formula & system & method & remark & activation barrier (from the adsorbed state) [eV] & transition-state energy (relative to the separated reactants) [eV] \\
\hline
bare (111) face of copper & reaction Si(nPr)(OMe)3 → Si(nPr)(OMe)2* + OMe* (Si(nPr)(OMe)3 = trimethoxy(propyl)silane), 1.48 nm² cell & rev-vdW-DF2//r2SCAN+rVV10 & r2SCAN+rVV10 missed its lab check on barriers & 1.17 & 0.28 \\